Computed values

crystal & symmetry & case & functional & result & experiment \\
\hline
monoclinic Ge$_2$BiSbSe$_6$ & No. 8 & fixed Ge$_2$BiSbTe$_6$ cell & LDA & calculated E$_g$^dir 0.925 eV & - \\
gamma′-trinickel aluminide & - & under uniaxial strain of -1.6% in the [111] direction & r2SCAN & calculated bandgap 0.00 eV & unstrained Ni3Al (Cu3Au type, Pm-3m): band gap 0 eV (a metal, no gap) \\
rhombohedral V$_6$C$_3$B & No. 146 & fixed V$_6$C$_3$N cell & WC & N(E) within ~0.2 eV of E$_F$ 0.529 states/eV per atom & - \\
titanite-type CaGe$_2$O$_5$ & No. 15 & - & HSE06 & a-axis length 6.585 angstrom; cell length b 8.786 angstrom; unit cell dimension c 6.905 angstrom; density 4.811 g/cm³; ⟨d$_{NN}$⟩ 1.835 angstrom; ∠(a, c) of the conventional cell 113.5 degrees & CaGe2O5 (phase not stated): density 4.86 g/cm³ \\